compound & system & theory & remark & result \\
\hline
a-In–Ga–Zn–O with cation ratio In:Ga:Zn = 1:1:4 & Ga atom (bonded to 4 O at 1.82 to 1.87 Å) (the 3rd highest in coupling of 3 such), defect-free, quenched sample 2 & r2SCAN & such values missed their lab check; a learned potential made the glass & ⁷¹Ga quadrupole coupling C_Q (eQV_zz/h) 10.0 MHz; η (EFG) 0.14 \\
amorphous In-Ga-Zn oxide (In:Ga:Zn = 3:1:2) & Ga atom (bonded to 4 O at 1.85 to 1.90 Å), defect-free, quenched sample 1 & r2SCAN with semicore states & such values missed their lab check; a learned potential made the glass & ⁷¹Ga quadrupole coupling C_Q (eQV_zz/h) -17.6 MHz \\
amorphous InGaZnO$_{4}$ with a low mass density of 4.75 g cm⁻³ & Ga atom (bonded to 5 O; 3.07 Å from the defect) at an O vacancy holding one H (charge +1; as H on metal; the missing O was bonded to 2 In and 1 Zn; nearest metals In at 1.7 Å, In at 2.4 Å, Ga at 3.1 Å, Zn at 3.3 Å and In at 3.6 Å) & r2SCAN & such values missed their lab check; a learned potential made the glass & ⁷¹Ga quadrupole coupling C_Q (eQV_zz/h) -16.5 MHz; η (EFG) 0.24 \\
Ga$_{2}$O$_{3}$ with an amorphous structure & Ga atom (bonded to 4 O; 3.40 Å from the defect) at an O vacancy (charge +2; the missing O was bonded to 3 Ga; nearest metals Ga at 2.1 Å, Ga at 2.1 Å, Ga at 2.3 Å, Ga at 2.7 Å and Ga at 3.1 Å) & r2SCAN & such values missed their lab check; a learned potential made the glass & ⁷¹Ga quadrupole coupling C_Q (eQV_zz/h) -24.2 MHz; η (EFG) 0.32 \\
a-In–Ga–Zn–O with cation ratio In:Ga:Zn = 1:1:2 & Ga atom (bonded to 4 O; 3.39 Å from the defect) at an O vacancy holding two H (charge 0; as two H on metals; the missing O was bonded to 2 In and 2 Zn; nearest metals Zn at 1.8 Å, In at 2.2 Å, In at 2.4 Å, Zn at 3.0 Å and Ga at 3.4 Å) & HSE06 on r2SCAN geometries & such values missed their lab check; a learned potential made the glass & ⁷¹Ga quadrupole coupling C_Q (eQV_zz/h) -11.7 MHz \\
indium gallium oxide (amorphous, 1 In per 1 Ga) & Ga atom (bonded to 4 O at 1.82 to 1.96 Å), defect-free, quenched sample 3 & r2SCAN & such values missed their lab check; a learned potential made the glass; the sign means little, as η is near 1 & ⁷¹Ga quadrupole coupling C_Q (eQV_zz/h) 23.3 MHz; η (EFG) 0.93 \\
a-In–Ga–Zn–O with cation ratio In:Ga:Zn = 2:2:1 & Ga atom (bonded to 5 O; 2.88 Å from the defect) at interstitial H (charge -1; as a hydroxyl; nearest metals Ga at 2.3 Å, In at 2.7 Å, Ga at 2.9 Å, In at 2.9 Å and Ga at 2.9 Å) & LAK on r2SCAN geometries & such values missed their lab check; a learned potential made the glass; metals trap two of the electrons, and in HSE06 such forms are almost never as stable as charge +1 & ⁷¹Ga quadrupole coupling C_Q (eQV_zz/h) -19.8 MHz \\
indium gallium oxide (amorphous, 3 In per 1 Ga) & Ga atom (bonded to 5 O; 3.97 Å from the defect) at an O vacancy (charge +2; the missing O was bonded to 1 In and 2 Ga; nearest metals Ga at 2.0 Å, Ga at 2.1 Å, In at 2.2 Å, Ga at 3.2 Å and In at 3.2 Å) & r2SCAN & such values missed their lab check; a learned potential made the glass & ⁷¹Ga quadrupole coupling C_Q (eQV_zz/h) -7.9 MHz; η (EFG) 0.57 \\
a-In–Ga–Zn–O with cation ratio In:Ga:Zn = 1:3:2 & Ga atom (bonded to 4 O at 1.81 to 1.95 Å), defect-free, quenched sample 3 & LAK on r2SCAN geometries & such values missed their lab check; a learned potential made the glass & ⁷¹Ga quadrupole coupling C_Q (eQV_zz/h) -28.5 MHz \\
gallium zinc oxide (amorphous, 1 Ga per 2 Zn) & Ga atom (bonded to 4 O at 1.80 to 1.88 Å), defect-free, quenched sample 2 & LAK on r2SCAN geometries & such values missed their lab check; a learned potential made the glass & ⁷¹Ga quadrupole coupling C_Q (eQV_zz/h) -15.0 MHz \\
gallium zinc oxide (amorphous, 5 Ga per 1 Zn) & Ga atom (bonded to 5 O; 2.67 Å from the defect) at an O vacancy holding one H (charge -1; as H on metal; the missing O was bonded to 3 Ga; nearest metals Ga at 1.5 Å, Ga at 1.7 Å, Ga at 2.1 Å, Ga at 3.2 Å and Ga at 3.4 Å) & r2SCAN & such values missed their lab check; a learned potential made the glass; metals trap two of the electrons, and in HSE06 such forms are almost never as stable as charge +1 & ⁷¹Ga quadrupole coupling C_Q (eQV_zz/h) 13.0 MHz; η (EFG) 0.43 \\
a-In–Ga–Zn–O with cation ratio In:Ga:Zn = 2:1:1 & Ga atom (bonded to 4 O at 1.82 to 1.94 Å), defect-free, quenched sample 5 & LAK on r2SCAN geometries & such values missed their lab check; a learned potential made the glass & ⁷¹Ga quadrupole coupling C_Q (eQV_zz/h) -21.1 MHz \\
gallium zinc oxide (amorphous, 1 Ga per 1 Zn) & Ga atom (bonded to 4 O; 3.40 Å from the defect) at an O vacancy holding one H (charge -1; as H on metal; the missing O was bonded to 1 Ga and 3 Zn; nearest metals Ga at 1.5 Å, Zn at 1.7 Å, Zn at 1.8 Å, Zn at 2.0 Å and Ga at 3.3 Å) & LAK on r2SCAN geometries & such values missed their lab check; a learned potential made the glass; metals trap two of the electrons, and in HSE06 such forms are almost never as stable as charge +1 & ⁷¹Ga quadrupole coupling C_Q (eQV_zz/h) -18.1 MHz \\
indium gallium oxide (amorphous, 1 In per 2 Ga) & Ga atom (bonded to 5 O; 2.41 Å from the defect) at interstitial H (charge -1; as a hydroxyl; nearest metals Ga at 2.4 Å, In at 2.5 Å, In at 2.8 Å, Ga at 2.9 Å and Ga at 3.0 Å) & r2SCAN & such values missed their lab check; a learned potential made the glass; it may ionize in a larger cell; metals trap two of the electrons, and in HSE06 such forms are almost never as stable as charge +1 & ⁷¹Ga quadrupole coupling C_Q (eQV_zz/h) -21.1 MHz; η (EFG) 0.68 \\
a-In–Ga–Zn–O with cation ratio In:Ga:Zn = 1:2:1 & Ga atom (with a share of the trapped electrons; neighbours O at 1.86, 1.90 and 1.91 Å; nearest metal In at 2.60 Å; 3.02 Å from the defect) at an O vacancy holding one H (charge -1; as H on metal; the missing O was bonded to 1 In, 1 Ga and 1 Zn; nearest metals Ga at 1.7 Å, In at 2.1 Å, Zn at 2.5 Å, Ga at 2.9 Å and Ga at 3.1 Å) & HSE06 on r2SCAN geometries & such values missed their lab check; a learned potential made the glass; it may ionize in a larger cell; metals trap two of the electrons, and in HSE06 such forms are almost never as stable as charge +1; the sign means little, as η is near 1 & ⁷¹Ga quadrupole coupling C_Q (eQV_zz/h) -15.6 MHz; η (EFG) 0.95 \\
amorphous In-Ga-Zn oxide (In:Ga:Zn = 3:2:1) & Ga atom (bonded to 5 O; to 6 O without the defect; 2.05 Å from the defect) at an O vacancy holding one H (charge +1; as H on metal; the missing O was bonded to 3 In and 1 Ga; nearest metals Ga at 2.1 Å, In at 2.2 Å, In at 2.3 Å, In at 2.6 Å and Zn at 3.6 Å) & r2SCAN & such values missed their lab check; a learned potential made the glass & ⁷¹Ga quadrupole coupling C_Q (eQV_zz/h) 11.1 MHz; η (EFG) 0.24 \\
a-In–Ga–Zn–O with cation ratio In:Ga:Zn = 3:1:1 & Ga atom (bonded to 4 O; 2.92 Å from the defect) at interstitial H (charge -1; as a hydroxyl; nearest metals In at 2.7 Å, In at 2.8 Å, In at 2.9 Å, Ga at 2.9 Å and Zn at 3.1 Å) & r2SCAN & such values missed their lab check; a learned potential made the glass; it may ionize in a larger cell; metals trap two of the electrons, and in HSE06 such forms are almost never as stable as charge +1; includes a lasting rearrangement of the glass & ⁷¹Ga quadrupole coupling C_Q (eQV_zz/h) -11.3 MHz; η (EFG) 0.64 \\
a-In–Ga–Zn–O with cation ratio In:Ga:Zn = 4:2:3 & Ga atom (bonded to 4 O at 1.82 to 1.88 Å), defect-free, quenched sample 4 & r2SCAN with semicore states & such values missed their lab check; a learned potential made the glass & ⁷¹Ga quadrupole coupling C_Q (eQV_zz/h) -15.6 MHz \\
a-In–Ga–Zn–O with cation ratio In:Ga:Zn = 2:3:1 & Ga atom (bonded to 6 O; to 5 O without the defect; 3.72 Å from the defect) at an O vacancy holding one H (charge +1; as H on metal; the missing O was bonded to 1 In and 2 Ga; nearest metals Ga at 1.7 Å, In at 2.0 Å, Ga at 2.8 Å, Ga at 2.9 Å and Ga at 3.3 Å) & r2SCAN & such values missed their lab check; a learned potential made the glass & ⁷¹Ga quadrupole coupling C_Q (eQV_zz/h) -15.4 MHz; η (EFG) 0.07 \\